* low-density a-InGaZnO₄ (ρ = 4.75 g/cm³), O atom (neighbours Zn at 1.98 Å (which has 4 O), Zn at 1.99 Å (4 O), Zn at 2.02 Å (4 O), In at 2.07 Å (5 O)), defect-free quenched configuration #5, spectral broadening 1 eV, measured ZnO peak used as the energy calibration standard: r²SCAN with a full core hole (remark: such values missed their lab check; a learned potential made the glass) onset of the O K-edge absorption (where the cross-section reaches 0.25 Mb) 532.14 eV, centroid of the O K-edge absorption (over 528 to 548 eV) 538.52 eV, peak energy of the O K-edge absorption (1st of 2 peaks) 534.2 eV, peak energy of the O K-edge absorption (2nd of 2 peaks) 541.7 eV